Calculated properties

With DFT (PBEsol), we obtain for polar orthorhombic (Pca21) ZrO2 with Be on 6.25% of the cation sites and compensating vacancies on 3.12% of the O sites (stress-free, one quasi-random Zr30Be2O62 cell, single domain, axis 1 the long one and 3 along the polarization as counted from fluorite) (remark: not checked against measurements) an elastic tensor component C$_{11}$ of 328 GPa, an elastic tensor component C$_{22}$ of 334 GPa, an elastic tensor component C$_{33}$ of 335 GPa, an elastic tensor component C$_{23}$ of 115 GPa, an elastic tensor component C$_{13}$ of 101 GPa and an elastic tensor component C$_{12}$ of 127 GPa. Calculations on polar orthorhombic (Pca21) Hf0.5Zr0.5O2 with La on 12.5% of the cation sites and compensating vacancies on 3.12% of the O sites (stress-free, one quasi-random Hf14Zr14La4O62 cell, single domain, axis 1 the long one and 3 along the polarization as counted from fluorite) with DFT-LDA (remark: not checked against measurements) yield an elastic tensor component C$_{11}$ of 330 GPa, an elastic tensor component C$_{22}$ of 356 GPa, an elastic tensor component C$_{33}$ of 378 GPa, an elastic tensor component C$_{23}$ of 139 GPa, an elastic tensor component C$_{13}$ of 132 GPa and an elastic tensor component C$_{12}$ of 137 GPa. Calculations on scandium-doped wurtzite GaN (16.7% of cation sites) ((0001) film, equibiaxial strain +3%, one SQS realization (Ga$_{40}$Sc$_{8}$N$_{48}$), single polarization domain) with DFT (PBEsol) (remark: not checked against measurements) yield an elastic tensor component C$_{11}$ of 264 GPa, an elastic tensor component C$_{12}$ of 99 GPa, an elastic tensor component C$_{13}$ of 97 GPa, an elastic tensor component C$_{33}$ of 234 GPa and an elastic tensor component C$_{44}$ of 87 GPa. Calculations on wz-AlN:Sr,Ge with 4.17% Sr and 4.17% Ge as percentages of all cation sites (zero stress, single Al$_{44}$Sr$_{2}$Ge$_{2}$N$_{48}$ SQS, monodomain state) with HSE06 hybrid DFT (remark: not checked against measurements) yield an elastic tensor component C$_{11}$ of 369 GPa, an elastic tensor component C$_{12}$ of 135 GPa, an elastic tensor component C$_{13}$ of 109 GPa, an elastic tensor component C$_{33}$ of 355 GPa and an elastic tensor component C$_{44}$ of 110 GPa. With HSE06 hybrid DFT, we obtain for Pca21-phase ZrO$_{2}$ doped with 6.25% La and 3.12% Ge (cation-site basis) and containing 1.56% compensating O vacancies (O-site basis) (no applied stress, random alloy modelled by one Zr$_{29}$La$_{2}$GeO$_{63}$ SQS, single-domain, axis convention: 1 the longest axis, 3 parallel to P on the fluorite-referenced branch) (remark: not checked against measurements; the polar phase is strongly distorted) an elastic tensor component C$_{11}$ of 308 GPa, an elastic tensor component C$_{22}$ of 370 GPa, an elastic tensor component C$_{33}$ of 373 GPa, an elastic tensor component C$_{23}$ of 124 GPa, an elastic tensor component C$_{13}$ of 101 GPa and an elastic tensor component C$_{12}$ of 119 GPa. With r2SCAN meta-GGA, we obtain for polar orthorhombic (Pca21) HfO2 with Gd on 6.25% of the cation sites and compensating vacancies on 1.56% of the O sites ((111) film at +1% biaxial strain, one quasi-random Hf30Gd2O63 cell, single domain, axis 1 the long one and 3 along the polarization as counted from fluorite) (remark: not checked against measurements) an elastic tensor component C$_{11}$ of 320 GPa, an elastic tensor component C$_{22}$ of 381 GPa, an elastic tensor component C$_{33}$ of 380 GPa, an elastic tensor component C$_{23}$ of 119 GPa, an elastic tensor component C$_{13}$ of 89 GPa and an elastic tensor component C$_{12}$ of 120 GPa. With DFT-LDA, we obtain for gadolinium-doped wurtzite GaN (8.33% of cation sites) ((0001) film, equibiaxial strain -2%, one SQS realization (Ga$_{44}$Gd$_{4}$N$_{48}$), single polarization domain) (remark: not checked against measurements) an elastic tensor component C$_{11}$ of 345 GPa, an elastic tensor component C$_{12}$ of 162 GPa, an elastic tensor component C$_{13}$ of 124 GPa, an elastic tensor component C$_{33}$ of 375 GPa and an elastic tensor component C$_{44}$ of 78 GPa. Calculations on indium-doped wurtzite AlN (33.3% of cation sites) ((0001) film, equibiaxial strain -3%, one SQS realization (Al$_{32}$In$_{16}$N$_{48}$), single polarization domain) with DFT-LDA (remark: not checked against measurements) yield an elastic tensor component C$_{11}$ of 362 GPa, an elastic tensor component C$_{12}$ of 168 GPa, an elastic tensor component C$_{13}$ of 118 GPa, an elastic tensor component C$_{33}$ of 403 GPa and an elastic tensor component C$_{44}$ of 75 GPa. Calculations on lanthanum-doped wurtzite AlN (16.7% of cation sites) ((0001) film, equibiaxial strain -2%, one SQS realization (Al$_{40}$La$_{8}$N$_{48}$), single polarization domain) with DFT-LDA (remark: not checked against measurements) yield an elastic tensor component C$_{11}$ of 294 GPa, an elastic tensor component C$_{12}$ of 158 GPa, an elastic tensor component C$_{13}$ of 116 GPa, an elastic tensor component C$_{33}$ of 331 GPa and an elastic tensor component C$_{44}$ of 68 GPa. Calculations on wz-AlN:Zn,Zr with 16.7% Zn and 16.7% Zr as percentages of all cation sites ((0001) film, equibiaxial strain -2%, one SQS realization (Al$_{32}$Zn$_{8}$Zr$_{8}$N$_{48}$), single polarization domain) with r2SCAN meta-GGA (remark: not checked against measurements) yield an elastic tensor component C$_{11}$ of 332 GPa, an elastic tensor component C$_{12}$ of 157 GPa, an elastic tensor component C$_{13}$ of 125 GPa, an elastic tensor component C$_{33}$ of 313 GPa and an elastic tensor component C$_{44}$ of 82 GPa. Calculations on Ti-alloyed polar Pca2₁ ZrO$_{2}$ with Ti on 25% of cation sites (no applied stress, random alloy modelled by one Zr$_{24}$Ti$_{8}$O$_{64}$ SQS, single-domain, axis convention: 1 the longest axis, 3 parallel to P on the fluorite-referenced branch) with DFT (PBEsol) (remark: not checked against measurements) yield an elastic tensor component C$_{11}$ of 207 GPa, an elastic tensor component C$_{22}$ of 334 GPa, an elastic tensor component C$_{33}$ of 335 GPa, an elastic tensor component C$_{23}$ of 96 GPa, an elastic tensor component C$_{13}$ of 40 GPa and an elastic tensor component C$_{12}$ of 64 GPa. With DFT (PBEsol), we obtain for polar orthorhombic Hf$_{0.5}$Zr$_{0.5}$O$_{2}$ (space group 29) with cation-site Zn at 3.12% and compensating O vacancies on 1.56% of the O sublattice ((001)-oriented film, ε = +2% (biaxial), one Zr$_{16}$Hf$_{15}$ZnO$_{63}$ special quasirandom structure, monodomain, x1 along the long cell axis, x3 along P referenced to fluorite) (remark: not checked against measurements) an elastic tensor component C$_{11}$ of 248 GPa, an elastic tensor component C$_{22}$ of 345 GPa, an elastic tensor component C$_{33}$ of 339 GPa, an elastic tensor component C$_{23}$ of 108 GPa, an elastic tensor component C$_{13}$ of 77 GPa and an elastic tensor component C$_{12}$ of 77 GPa. Calculations on polar Pca2₁ HfO$_{2}$ with cation-site fractions of 12.5% La and 6.25% W (no applied stress, random alloy modelled by one Hf$_{26}$La$_{4}$W$_{2}$O$_{64}$ SQS, single-domain, axis convention: 1 the longest axis, 3 parallel to P on the fluorite-referenced branch) with r2SCAN meta-GGA (remark: not checked against measurements) yield an elastic tensor component C$_{11}$ of 237 GPa, an elastic tensor component C$_{22}$ of 338 GPa, an elastic tensor component C$_{33}$ of 335 GPa, an elastic tensor component C$_{23}$ of 124 GPa, an elastic tensor component C$_{13}$ of 70 GPa and an elastic tensor component C$_{12}$ of 107 GPa. With r2SCAN meta-GGA, we obtain for polar orthorhombic (Pca21) ZrO2 with Sr on 6.25% of the cation sites and Mo on 6.25% of the cation sites (stress-free, one quasi-random Zr28Sr2Mo2O64 cell, single domain, axis 1 the long one and 3 along the polarization as counted from fluorite) (remark: not checked against measurements; the polar phase is strongly distorted) an elastic tensor component C$_{11}$ of 189 GPa, an elastic tensor component C$_{22}$ of 277 GPa, an elastic tensor component C$_{33}$ of 306 GPa, an elastic tensor component C$_{23}$ of 69 GPa, an elastic tensor component C$_{13}$ of 32 GPa and an elastic tensor component C$_{12}$ of 42 GPa. Calculations on polar orthorhombic (Pca21) Hf0.5Zr0.5O2 with La on 6.25% of the cation sites, Sc on 6.25% of the cation sites and compensating vacancies on 3.12% of the O sites (stress-free, one quasi-random Hf14Zr14La2Sc2O62 cell, single domain, axis 1 the long one and 3 along the polarization as counted from fluorite) with r2SCAN meta-GGA (remark: not checked against measurements; the polar phase is strongly distorted) yield an elastic tensor component C$_{11}$ of 301 GPa, an elastic tensor component C$_{22}$ of 384 GPa, an elastic tensor component C$_{33}$ of 384 GPa, an elastic tensor component C$_{23}$ of 131 GPa, an elastic tensor component C$_{13}$ of 106 GPa and an elastic tensor component C$_{12}$ of 124 GPa. With r2SCAN meta-GGA, we obtain for wurtzite AlN with Gd on 33.3% of the cation sites ((0001) film at -2% biaxial strain, one quasi-random Al32Gd16N48 cell, single domain) (remark: not checked against measurements) an elastic tensor component C$_{11}$ of 251 GPa, an elastic tensor component C$_{12}$ of 132 GPa, an elastic tensor component C$_{13}$ of 124 GPa, an elastic tensor component C$_{33}$ of 266 GPa and an elastic tensor component C$_{44}$ of 54 GPa.